DFT results

We ran HISS+SOC on In2S2Se in Cc and found that its lowest q = 0 optical phonon frequency ν_opt (minus sign if imaginary) is 43.78 cm-1.
When alpha-Ti in P6_3/mmc (+2.4% biaxial strain in (10-10), no Poisson relaxation) is calculated with DFT (PBEsol), the lowest q = 0 optical phonon frequency ν_opt (minus sign if imaginary) is 126.0 cm-1.
When SnC in P4_2/mnm (+1% axial strain along [001] at fixed cross-section) is calculated with DFT (PBEsol), the lowest q = 0 optical phonon frequency ν_opt (minus sign if imaginary) is 47.20 cm-1.
We ran AM05 on Ni2As in Fm-3m and found that its lowest q = 0 optical phonon frequency ν_opt (minus sign if imaginary) is 206.3 cm-1.
When cristobalite-type AlPO4 in I-4 is calculated with DFT (PBEsol), the lowest q = 0 optical phonon frequency ν_opt (minus sign if imaginary) is 112.8 cm-1.
We ran PET-OMAD-S (machine-learned potential) on ordered Ba0.5Sr0.25Ca0.25S in P2/m and found that its lowest q = 0 optical phonon frequency ν_opt (minus sign if imaginary) is 66.53 cm-1.
We ran rVV10 on Zr2Sn2PtS10 in P-3m1 (1.5 GPa) and found that its lowest q = 0 optical phonon frequency ν_opt (minus sign if imaginary) is 19.23 cm-1.
When ZrNbWPd in Immm (-2% uniaxial strain along [010]) is calculated with DFT (r2SCAN), the lowest q = 0 optical phonon frequency ν_opt (minus sign if imaginary) is 60.95 cm-1.
When ordered Cd0.5Hg0.25Zn0.25Se0.75S0.25 in Pmm2 ((001) in-plane biaxial strain of +2.4%) is calculated with hybrid DFT (HSE06), the lowest q = 0 optical phonon frequency ν_opt (minus sign if imaginary) is 32.43 cm-1.
We ran DFT (PBEsol) on Hf2TiN in Immm and found that its lowest q = 0 optical phonon frequency ν_opt (minus sign if imaginary) is 131.1 cm-1.
We ran DFT (r2SCAN) on HfS2 in Pca2_1 and found that its lowest q = 0 optical phonon frequency ν_opt (minus sign if imaginary) is 70.87 cm-1.
When Au5Sn in R32 (+1.5% uniaxial strain along [0001], other dimensions held) is calculated with hybrid DFT (HSE06), the lowest q = 0 optical phonon frequency ν_opt (minus sign if imaginary) is 34.33 cm-1.
When ZrCo2Sb2 in I4/mmm is calculated with HSE12 (remark: doubtful: it relaxed to a cell whose proportions differ from the given one's by over 8%), the lowest q = 0 optical phonon frequency ν_opt (minus sign if imaginary) is -259.6 cm-1.
When AgPb2Br5 in C2/c (1 GPa) is calculated with DFT (r2SCAN), the lowest q = 0 optical phonon frequency ν_opt (minus sign if imaginary) is 25.98 cm-1, the one-third of the trace of the high-frequency dielectric tensor is 5.613 and the mean long-wavelength refractive index is 2.369.
We ran HSE06+D3 on SiCl3 in R-3 (6 GPa) and found that its lowest q = 0 optical phonon frequency ν_opt (minus sign if imaginary) is 56.44 cm-1.
We ran DFT (PBEsol) on A15 V3Si (+1.6% axial strain along [111] at fixed cross-section) and found that its lowest q = 0 optical phonon frequency ν_opt (minus sign if imaginary) is 120.4 cm-1.